With transition-state theory on rev-vdW-DF2//r2SCAN+rVV10, we obtain for the reaction MoH(C5H5)2* + H2 → MoH2(C5H5)* + CpH on product state of O-H* + MoCp2H2 → O-MoH(C5H5)2* + H2 on a-Ta2O5 at 4.7 OH nm⁻² (10 Pa gas pressure, 1.27 nm² cell) (remark: not checked against measurements; one patch of a glass that a learned potential made; the precursor's own reaction is doubtful; the slab has a lower form) a base-10 logarithm of the unimolecular rate constant from the adsorbed state in s⁻¹ at 250 °C of -7.6.
Calculations on the reaction [C4H9S]* + Al(iBu)3 → iBu* + [C4H9S]Al(iBu)2 (Al(iBu)3 = triisobutylaluminium) at a full inhibitor layer of butanethiol (bound by BuSH → C4H9S* + ½ H2; 5.9 per nm²) on Mo(110) (clean surface) (10 Pa gas pressure, 1.54 nm² cell) with transition-state theory on optB88-vdW//r2SCAN+rVV10 (remark: not checked against measurements; an inhibitor lifts off the surface, over an unknown barrier; from a constrained structure, not a true saddle; with estimated vibrations) yield a base-10 logarithm of the unimolecular rate constant from the adsorbed state in s⁻¹ at 250 °C of -46.3.